r2SCAN on r2SCAN+rVV10 geometries predicts that a surface In atom (bonded to 5 O; 1.2 Å below the surface's top heavy atom; one of 3 alike) of fluorinated bixbyite In2O3(111), with 3.4 bridging F per nm² has a Bader charge of In (ground state) of 1.89 e and a Bader charge of In (with the core hole, counting its charge) of 2.30 e.